First-principles data

gas-phase dissociative ionization e⁻ + MeNHNH2 → CH3NNH2⁺ + H + 2 e⁻, parent molecule: methylhydrazine | B2GP-PLYP-D3(BJ)//ωB97X-D3(BJ) (remark: this method's mean absolute error is over its lab check's limit) | minimum energy thermochemically required for the reaction at 0 K 10.24 eV
gas-phase dissociative ionization e⁻ + Sb(OEt) → Sb + OEt⁺ (rearranged) + 2 e⁻ | r2SCAN-D4//ωB97X-D3(BJ) (remark: not checked against measurements) | minimum energy thermochemically required for the reaction at 0 K 8.82 eV
dissociative ionization of gaseous PtH by electron impact to form Pt⁺ + H + 2 e⁻ | r2SCAN-D4//ωB97X-D3(BJ) (remark: not checked against measurements) | minimum energy thermochemically required for the reaction at 0 K 12.72 eV
gas-phase DEA reaction TaCl5(C2H4) + e⁻ → TaCl4(C2H4)⁻ + Cl | B2GP-PLYP-D3(BJ)//ωB97X-D3(BJ) (remark: not checked against measurements) | minimum energy thermochemically required for the reaction at 0 K 0.35 eV
the gas-phase ion-pair formation e⁻ + BMe(NEt2) → B(NEt2)⁺ + CH3⁻ + e⁻ | r2SCAN-D4//ωB97X-D3(BJ) (remark: not checked against measurements) | minimum energy thermochemically required for the reaction at 0 K 10.74 eV
the gas-phase dissociative electron attachment e⁻ + SiMe3(tBu) → SiMe3 + tBu⁻ | r2SCAN-D4//ωB97X-D3(BJ) (remark: not checked against measurements) | minimum energy thermochemically required for the reaction at 0 K 3.33 eV
gas-phase ion-pair dissociation e⁻ + ClO2F → ClO2⁺ + F⁻ + e⁻ | PBE0-D3(BJ)//ωB97X-D3(BJ) (remark: not checked against measurements) | minimum energy thermochemically required for the reaction at 0 K 9.52 eV
electron-impact cracking of InClI2 gas to InClI⁺ + I + 2e⁻ | r2SCAN-D4//ωB97X-D3(BJ) (remark: not checked against measurements) | minimum energy thermochemically required for the reaction at 0 K 10.35 eV
gas-phase electron-impact dissociative ionization ReO2F2 + e⁻ → O⁺ + ReOF2 + 2e⁻ | ωB97M-V//ωB97X-D3(BJ) (remark: not checked against measurements) | minimum energy thermochemically required for the reaction at 0 K 19.23 eV
the gas-phase ion-pair formation e⁻ + YHCl2 → YCl2⁺ + H⁻ + e⁻ | r2SCAN-D4//ωB97X-D3(BJ) (remark: not checked against measurements) | minimum energy thermochemically required for the reaction at 0 K 8.77 eV
dissociative electron attachment to gas-phase GeCl3 yielding Cl⁻ and GeCl2 | ωB97M-V//ωB97X-D3(BJ) (remark: not checked against measurements) | minimum energy thermochemically required for the reaction at 0 K -1.70 eV
gas-phase dipolar dissociation e⁻ + Ir(SiH3)(CO) → Ir(SiH3)⁻ + CO⁺ + e⁻ | r2SCAN-D4//ωB97X-D3(BJ) (remark: not checked against measurements) | minimum energy thermochemically required for the reaction at 0 K 14.77 eV
formation of the MgCl⁺/SH⁻ ion pair in electron collisions with free MgCl(SH) molecules | CCSD(T)//ωB97X-D3(BJ) (remark: not checked against measurements) | minimum energy thermochemically required for the reaction at 0 K 9.00 eV
gas-phase dissociative ionization e⁻ + CuCp(PH3) → CuCp + PH3⁺ + 2 e⁻ | PBE0-D3(BJ)//ωB97X-D3(BJ) (remark: not checked against measurements) | minimum energy thermochemically required for the reaction at 0 K 11.55 eV
gas-phase dissociative electron attachment e⁻ + CuCp(CNMe) → Cu(CNMe) + Cp⁻, CNMe: methyl isocyanide | PBE0-D3(BJ)//ωB97X-D3(BJ) (remark: not checked against measurements) | minimum energy thermochemically required for the reaction at 0 K 1.93 eV
the gas-phase ion-pair formation e⁻ + InMe3(OMe2) → InMe2(OMe2)⁺ + CH3⁻ + e⁻ | B2GP-PLYP-D3(BJ)//ωB97X-D3(BJ) (remark: not checked against measurements) | minimum energy thermochemically required for the reaction at 0 K 7.77 eV
gas-phase electron-impact dissociative ionization SnFBr2 + e⁻ → Br⁺ + SnFBr + 2e⁻ | B2GP-PLYP-D3(BJ)//ωB97X-D3(BJ) (remark: not checked against measurements) | minimum energy thermochemically required for the reaction at 0 K 12.90 eV
gas-phase dissociative electron attachment e⁻ + Cu(acac)2 → Cu(acac) + acac⁻, acac: acetylacetonato | PBE0-D3(BJ)//ωB97X-D3(BJ) (remark: not checked against measurements) | minimum energy thermochemically required for the reaction at 0 K 0.48 eV
gas-phase dipolar dissociation e⁻ + Ir(SiH3)(CO)3 → Ir(CO)3⁻ + SiH3⁺ + e⁻ | r2SCAN-D4//ωB97X-D3(BJ) (remark: not checked against measurements) | minimum energy thermochemically required for the reaction at 0 K 8.57 eV
the gas-phase dissociative ionization e⁻ + Ni(iPr-amd) → Ni + iPr-amd⁺ (rearranged) + 2 e⁻, iPr-amd: N,N'-diisopropylacetamidinato | r2SCAN-D4//ωB97X-D3(BJ) (remark: not checked against measurements; an electronic state is unsure) | minimum energy thermochemically required for the reaction at 0 K 8.89 eV
gas-phase DEA reaction PHBr + e⁻ → PH⁻ + Br | r2SCAN-D4//ωB97X-D3(BJ) (remark: not checked against measurements) | minimum energy thermochemically required for the reaction at 0 K 1.85 eV
gas-phase dissociative ionization e⁻ + Ta(NEt2) → Ta + NEt2⁺ (rearranged) + 2 e⁻ | B2GP-PLYP-D3(BJ)//ωB97X-D3(BJ) (remark: not checked against measurements; spin-contaminated; an atom's spin-orbit lowering may be too small) | minimum energy thermochemically required for the reaction at 0 K 8.65 eV
the gas-phase dissociative electron attachment e⁻ + Sb2 → Sb⁻ + Sb, parent molecule: diantimony | B2GP-PLYP-D3(BJ)//ωB97X-D3(BJ) (remark: not checked against measurements) | minimum energy thermochemically required for the reaction at 0 K 1.98 eV
the gas-phase dissociative ionization e⁻ + PH2 → PH⁺ + H + 2 e⁻ | r2SCAN-D4//ωB97X-D3(BJ) (remark: not checked against measurements) | minimum energy thermochemically required for the reaction at 0 K 13.63 eV
the gas-phase dissociative electron attachment e⁻ + C2H3F → CHF=CH + H⁻, parent molecule: fluoroethylene | CCSD(T)//ωB97X-D3(BJ) (remark: not checked against measurements) | minimum energy thermochemically required for the reaction at 0 K 4.18 eV
gas-phase dissociative ionization e⁻ + AuMe(NH3) → Au(NH3)⁺ + CH3 + 2 e⁻ | ωB97M-V//ωB97X-D3(BJ) (remark: not checked against measurements) | minimum energy thermochemically required for the reaction at 0 K 9.92 eV
gas-phase dissociative electron attachment e⁻ + Sn(O)Me2 → Sn(O)Me + CH3⁻ | PBE0-D3(BJ)//ωB97X-D3(BJ) (remark: not checked against measurements) | minimum energy thermochemically required for the reaction at 0 K 2.28 eV
gas-phase ion-pair dissociation e⁻ + SbFCl → SbCl⁺ + F⁻ + e⁻ | CCSD(T)//ωB97X-D3(BJ) (remark: not checked against measurements) | minimum energy thermochemically required for the reaction at 0 K 9.39 eV
gas-phase dissociative ionization e⁻ + Hmmp → mmp⁺ (rearranged) + H + 2 e⁻, parent molecule: 1-methoxy-2-methyl-2-propanol, mmp: 1-methoxy-2-methyl-2-propoxyl radical | r2SCAN-D4//ωB97X-D3(BJ) | minimum energy thermochemically required for the reaction at 0 K 9.82 eV
gas-phase dissociative electron attachment e⁻ + AlHMe2 → AlMe2⁻ + H | ωB97M-V//ωB97X-D3(BJ) (remark: not checked against measurements) | minimum energy thermochemically required for the reaction at 0 K 2.76 eV
the gas-phase dissociative ionization e⁻ + SnBr3I → SnBr2I + Br⁺ + 2 e⁻ | CCSD(T)//ωB97X-D3(BJ) (remark: not checked against measurements) | minimum energy thermochemically required for the reaction at 0 K 14.61 eV
the gas-phase dissociative ionization e⁻ + SnMe3(dmae) → SnMe2(dmae)⁺ + CH3 + 2 e⁻, dmae: 2-dimethylaminoethoxo | PBE0-D3(BJ)//ωB97X-D3(BJ) (remark: not checked against measurements) | minimum energy thermochemically required for the reaction at 0 K 7.64 eV